First-principles data

## Al3CoO6 (No. 146), temperature: 600 K
r²SCAN+U results
lattice thermal conductivity: 15 W/(m K)
isotopically pure lattice thermal conductivity: 15 W/(m K)
lattice thermal conductivity in 100 nm grains: 11 W/(m K)
lattice thermal diffusivity: 3.4 mm²/s
isochoric heat capacity: 4.29 MJ/(m³ K)
heat capacity weighted anharmonic linewidth percent of frequency: 1.4

## Mn2PS6 (P-31m), at 300 K
r²SCAN+rVV10 results
lattice thermal conductivity (a): 49 W/(m K)
lattice thermal conductivity (b): 49 W/(m K)
lattice thermal conductivity (c): 2.4 W/(m K)

## Sc2CaO4 (No. 63), temperature: 300 K
DFT-r2SCAN results
lattice thermal conductivity (a): 14 W/(m K)
lattice thermal conductivity (b): 10 W/(m K)
lattice thermal conductivity (c): 8.6 W/(m K)

## VTaHfO6 (No. 102), temperature: 600 K
r²SCAN+U results
lattice thermal conductivity: 4.4 W/(m K)
isotopically pure lattice thermal conductivity: 4.4 W/(m K)
lattice thermal conductivity in 100 nm grains: 3.5 W/(m K)
lattice thermal diffusivity: 1.3 mm²/s
isochoric heat capacity: 3.30 MJ/(m³ K)
heat capacity weighted anharmonic linewidth percent of frequency: 4.7

## CdLi2SiO4 (No. 62), temperature: 600 K
DFT-r2SCAN results
lattice thermal conductivity: 3.0 W/(m K)
isotopically pure lattice thermal conductivity: 3.1 W/(m K)
lattice thermal conductivity in 100 nm grains: 2.4 W/(m K)
lattice thermal diffusivity: 0.91 mm²/s
isochoric heat capacity: 3.36 MJ/(m³ K)
heat capacity weighted anharmonic linewidth percent of frequency: 4.4

## Y3La5O12 (No. 24), temperature: 600 K
DFT-r2SCAN results
lattice thermal conductivity (a): 3.0 W/(m K)
lattice thermal conductivity (b): 3.0 W/(m K)
lattice thermal conductivity (c): 2.9 W/(m K)

## Cu2CdSiSe4 (Pmn21), at 300 K
DFT-r2SCAN results
lattice thermal conductivity: 2.9 W/(m K)
isotopically pure lattice thermal conductivity: 2.9 W/(m K)
lattice thermal conductivity in 100 nm grains: 1.3 W/(m K)
lattice thermal diffusivity: 1.7 mm²/s
isochoric heat capacity: 1.73 MJ/(m³ K)
heat capacity weighted anharmonic linewidth percent of frequency: 3.4

## GaMnSe3 (No. 62), temperature: 300 K
DFT-r2SCAN results
remark: metallic, and in good metals electrons carry most of the heat; the lattice part leaves out scattering by electrons, so may be too high
lattice thermal conductivity (a): 1.2 W/(m K)
lattice thermal conductivity (b): 4.2 W/(m K)
lattice thermal conductivity (c): 1.2 W/(m K)

## GaMgN (No. 129), temperature: 600 K
DFT-r2SCAN results
remark: metallic, and in good metals electrons carry most of the heat; the lattice part leaves out scattering by electrons, so may be too high
lattice thermal conductivity: 4.5 W/(m K)
isotopically pure lattice thermal conductivity: 4.5 W/(m K)
lattice thermal conductivity in 100 nm grains: 3.7 W/(m K)
lattice thermal diffusivity: 1.4 mm²/s
isochoric heat capacity: 3.13 MJ/(m³ K)
heat capacity weighted anharmonic linewidth percent of frequency: 4.3

## BiFeB2O6 (No. 148), temperature: 600 K
r²SCAN+U results
lattice thermal conductivity: 2.7 W/(m K)
isotopically pure lattice thermal conductivity: 2.7 W/(m K)
lattice thermal conductivity in 100 nm grains: 2.3 W/(m K)
lattice thermal diffusivity: 0.83 mm²/s
isochoric heat capacity: 3.27 MJ/(m³ K)
heat capacity weighted anharmonic linewidth percent of frequency: 5.2

## SnInCo2O6 (No. 146), temperature: 600 K
r²SCAN+U results
lattice thermal conductivity: 6.0 W/(m K)
isotopically pure lattice thermal conductivity: 6.0 W/(m K)
lattice thermal conductivity in 100 nm grains: 3.9 W/(m K)
lattice thermal diffusivity: 1.7 mm²/s
isochoric heat capacity: 3.51 MJ/(m³ K)
heat capacity weighted anharmonic linewidth percent of frequency: 2.8

## perovskite YTiO3 (Pnma), at 600 K
r²SCAN+U results
lattice thermal conductivity (a): 3.3 W/(m K)
lattice thermal conductivity (b): 3.2 W/(m K)
lattice thermal conductivity (c): 3.1 W/(m K)